Simulation summary

PBEsol ΔSCF on r2SCAN geometries run on wurtzite aluminium nitride in P6₃mc, no. 186, scandium on the aluminum site complexed with hafnium on the aluminum site, charge +1, atom: Hf with 4 N at 2.01 to 2.04 Å, part of the defect (remark: such values missed their lab check, which had only other elements; the frozen core may make Hf's shifts 10 to 20% too large) finished: Hf 4f core-level shift with respect to Hf_Al in the +1 charge state = -0.10 eV
HSE06-D3(BJ)//r2SCAN+rVV10 run on adsorbate-free zinc-blende ZnS(110) surface, etch step SF4(g) → F (on 1 Zn) + SF3 (on 1 S and 1 Zn) (SF4 breaking its S-F bond), 1.22 nm² cell (remark: not checked against measurements) finished: adsorption energy of the unreacted molecule (negative = exothermic) = -0.60 eV, reaction energy with the separated reactants as the zero of energy = 0.02 eV
HSE06//r2SCAN+rVV10 run on bare hexagonal La₂O₃(0001) after exchange of 3.3 O/nm², each for 2 Br, 1.20 nm² cell (remark: a rebuilt layer, which a real surface needn't reach) finished: surface-modification-induced change in vacuum level relative to the electrostatic potential at the slab center = 1.80 eV
HSE06 hybrid DFT run on a Si vacancy near the interface of HfO2 on Si(001), 1.6 Å into the Si from interface 2, the lower (001) face of Si against HfO2, at a site bonded to 4 Si (remark: one site in one model; the defect moves or rebonds away from this site) finished: net spin moment, q = +2 = 0.00 Bohr magnetons, shortest Si-Si distance across the vacancy in charge state +2 = 2.43 angstrom
r2SCAN meta-GGA run on a-InGaZnO₄ (cooling rate 270 K/ps), H atom (neighbours Zn at 1.55 Å (which has 2 O), Zn at 1.88 Å (4 O); nearest O at 2.43 and 2.64 Å) at an O vacancy with one H 2.1 Å away (charge -1; as H on metal; the missing O was bonded to 1 Ga and 3 Zn; the metals nearest to the vacant site are Ga at 1.7 Å, Zn at 1.8 Å, Zn at 2.0 Å, Zn at 2.6 Å and Zn at 2.7 Å) (remark: such values missed their lab check, which had only other elements; a learned potential made the glass; it may ionize in a larger cell; metals trap two of the electrons, and in HSE06 such forms are almost never as stable as charge +1; includes a lasting rearrangement of the glass) finished: ²H quadrupole coupling constant C_Q = 0.092 MHz, asymmetry parameter of the nuclear quadrupole interaction = 0.02
HSE06 on r2SCAN geometries run on amorphous In-Ga-Zn oxide (In:Ga:Zn = 2:3:1), H atom (neighbours Ga at 1.62 Å (which has 4 O), In at 2.27 Å (5 O); nearest O at 2.55 and 2.62 Å) at an O vacancy holding one H (charge -1; as H on metal; the missing O was bonded to 2 In and 2 Ga; nearest metals Ga at 1.8 Å, In at 2.4 Å, Ga at 2.5 Å, In at 3.1 Å and In at 3.3 Å) (remark: such values missed their lab check, which had only other elements; a learned potential made the glass; it may ionize in a larger cell; metals trap two of the electrons, and in HSE06 such forms are almost never as stable as charge +1) finished: ²H quadrupole coupling constant C_Q = 0.064 MHz, asymmetry parameter of the nuclear quadrupole interaction = 0.18
HSE06 hybrid DFT run on bixbyite scandium sesquioxide, nitrogen interstitial defect, in the lowest form on its migration path (remark: a rival form or path lies close; not checked against measurements) finished: V_rel (q = +3, EF = VBM) = 13.6 Å^3, relaxation volume for q = +3, EF at the CBM = 17.6 Å^3
RPBE on r2SCAN geometries run on tungsten mononitride in Pm3̄m, no. 221, Cdᵢ migration (remark: not checked against measurements) finished: barrier to long-range 3D migration = 4.56 eV, transition-state solution energy of Cd, highest saddle, vs. elemental bulk Cd = 9.38 eV, energy cost of the true interstitial over the most stable form, where it replaces a host atom on its site = 0.40 eV, migration barrier for purely interstitial diffusion, without occupying a host lattice site = 4.16 eV
r2SCAN+rVV10 run on Al4Sb3As in P-43m, S on Sb's site, an ordered alloy finished: QTAIM charge of the S atom with the defect in the +1 charge state = -1.66 e
rev-vdW-DF2 run on diamond(111), with one H on each top C atom, band of the bend of CH bonded to three C (mixed with the motion of the slab's own bonds; 10 modes per cell) at the reacting site before the step C-H* + Hf(NMe2)4 → C-Hf(NMe2)3* + HNMe2, 0.9 nm² cell finished: intensity-weighted harmonic frequency ΣI_iω_i/ΣI_i = 1219 1/cm
rev-vdW-DF2 run on bare tetragonal SrTiO3(001), TiO2-ended, ordered monolayer of the phosphonic acid C10H6F17O3P (R-PO(OH)2 → RPO3H* + H*, R = 1H,1H,2H,2H-perfluorodecyl, H* on a surface anion), 3.3 molecules per nm², 1 per cell (remark: this kind of calculation missed its lab check; such changes were mostly too negative) finished: work function change upon coating (vacuum level shift, no band bending) = 0.96 eV
ωB97M-V/SMD//B3LYP-D4 run on fifth transition state in the aqueous cleavage of the Si-O bond of SiF3-OSi(OH)3 (a cluster model of SiO2) by F⁻, 4 further explicit waters, etchant at 1 mol/L, associative path; at this point: Si-O breaks finished: WBI(Si–O_leaving) = 0.12, IAO-derived charge of the silicon center = 2.01 e, IAO atomic charge on the departing O atom = -0.90 e
DD-r2SCAN run on 4H-carborundum in P6₃mc, no. 186, vanadium on the silicon site complexed with chlorine on the carbon site, on the quasi-cubic site of C and the quasi-cubic site of Si, net spin 2 μB at charge +2 and 3 μB at charge +1 (remark: the spin is unsure; such values missed their lab check) finished: Franck–Condon energy EFC in final charge state +2, from the ground-state geometry of initial charge state +1 = 0.73 eV, Huang–Rhys factor on the q = +2 potential energy surface, starting from the q = +1 structure = 14, effective phonon frequency ħΩ for charge state +2 in the +2/+1 configuration coordinate diagram = 49 meV, Franck–Condon energy EFC in final charge state +1, from the ground-state geometry of initial charge state +2 = 0.41 eV, Huang–Rhys factor on the q = +1 potential energy surface, starting from the q = +2 structure = 8.1, effective phonon frequency ħΩ for charge state +1 in the +2/+1 configuration coordinate diagram = 44 meV
rev-vdW-DF2 run on reaction HgI₂(cr) = HgI₂(g), layered structure, space group P42/nmc, 8 formula units per primitive cell (remark: this method missed its lab check on differences between like compounds) finished: vibrational zero-point energy of the vapour relative to the solid = -0.8 kJ/mol
r2SCAN+rVV10 run on hydrogenated amorphous silicon carbide (a-SiC:H, 42 at.% H, Si₄₀C₄₄H₆₀ cell), reaction Si-C + HCl → Si-Cl + H-C of one molecule with one Si-C bond, at one 1.9 Å bond picked for a low transition state, with the attacked Si bonded to 4 C, and the leaving C to 4 Si at angles of 84°, 104° and 136° to the bond (remark: barely checked against measurements; the glass is a bond-switching model; probably about 0.2 eV too low, to judge by coupled cluster on molecules; the highest of 2 saddles) finished: saddle-point energy (isolated molecule + pristine glass taken as zero) = 0.45 eV, activation energy Ea from the lowest-energy pre-reaction state at the bond = 0.66 eV
DD-PBE0 on HSE06 geometries run on α-aluminum(III) oxide in R3̄c, no. 167, molybdenum on the aluminum site, charge +2, spin 1/2, about C1 symmetry, nucleus: Al with 6 O at 1.84 to 1.96 Å, 3.32 Å from the atom with the most spin (remark: the isotropic part lacks core polarization) finished: ²⁷Al Fermi contact coupling A_iso = 14.7 MHz, b(²⁷Al) = (A∥ − A_iso)/2 = 1.53 MHz
HSE06 hybrid DFT run on hafnium(IV) oxide in Pca2₁, no. 29, hydrogen interstitial defect complexed with silicon on the hafnium site, charge 0, spin 1/2, about C1 symmetry, nucleus: O with 1 Si at 1.64 Å and 2 Hf at 2.12 to 2.23 Å, 1.64 Å from the atom with the most spin (remark: this charge is never the stable one; the electron may be partly the host's own) finished: isotropic hyperfine interaction with the oxygen-17 nucleus = -25.7 MHz, A_dip(¹⁷O) (A∥ = A_iso + 2A_dip) = -5.66 MHz, CQ(¹⁷O) = 3.31 MHz, nuclear quadrupole coupling asymmetry η = 0.74, N↑ − N↓ in the atom's Voronoi cell = 0.032 electrons, net s-electron spin within the atom's projector augmented-wave sphere = 0.003 electrons
PBEsol on r2SCAN geometries run on Mo3Si in Pm-3n, Os on Si's site, rich limits set by the pure elements or spontaneous vacancies, ignoring other compounds (remark: not checked against measurements) finished: dissolution energy of Os from bulk Os (Mo-rich) = 0.53 eV, dissolution energy of Os from bulk Os (Si-rich) = 2.01 eV
DD-PBE0 run on H interstitial defect in a-In-Ga-Sn-Zn-O (In:Ga:Sn:Zn = 2:1:1:2 at.), 145-atom sample no. 6, Fermi level at the conduction band minimum, against ½H2 (remark: a learned potential made the glass; the activation energy is too high, to judge by measurements on In-Ga-Zn oxides) finished: sum of the lowest formation energy and the long-range migration barrier, charge +1 = 0.47 eV
HSE06 on r2SCAN geometries run on a-InGaO (In:Ga = 1:5), O atom (bonded to 1 In and 2 Ga; 3.09 Å from the defect) at an O vacancy (charge +2; the missing O was bonded to 1 In and 2 Ga; nearest metals Ga at 2.2 Å, Ga at 2.4 Å, Ga at 2.8 Å, Ga at 2.8 Å and In at 2.9 Å) (remark: such values missed their lab check; a learned potential made the glass) finished: ¹⁷O quadrupole coupling constant (C_Q) = -4.22 MHz
rev-vdW-DF2//r2SCAN+rVV10 run on SiHMe3 adsorbed on hydroxylated bixbyite Y2O3(111), with 3.1 bridging OH per nm², coverage 0.52 per nm², reacted: split into SiC3H9 (on O) and H (on Y), 1 Si-H bond opened (remark: not checked against measurements; other products may be lower) finished: reaction energy for chemisorption from the gas, with reaction at the surface (negative = exothermic) = -1.01 eV
r2SCAN+rVV10 run on adsorbate-free Ru(0001), band of the scissor of CH2 bonded to O and Ru (one mode per cell) at the reacting site after the step OMe* → H2C=O* + H* (earlier: OMe is adsorbed alone), 1.0 nm² cell (remark: such values missed their lab check in r2SCAN+rVV10; the product may have lower forms) finished: vibrational frequency in the harmonic approximation = 1443 1/cm, ω_harm (D in place of H) = 1082 1/cm
PBEsol on HSE06 geometries run on wurtzite gallium mononitride, zinc on the gallium site complexed with zinc on the gallium site, charge 0, spin 1, about Cs symmetry (remark: probably depends on the cell's size) finished: net spin magnetization summed over all Ga sites = 0.02 electrons, net spin magnetization summed over all N sites = 1.87 electrons, net spin magnetization summed over all Zn sites = 0.11 electrons
RPBE run on Ti diffusing along the Σ7 (321) grain boundary with symmetric tilt about [1̄11] in face-centred cubic Ir (remark: the same calculation in r2SCAN missed its lab check) finished: Ti_Ir–V_Ir pair migration barrier along [1̄11] = 1.44 eV, Ti_Ir–V_Ir pair migration barrier along [14̄5] = 1.56 eV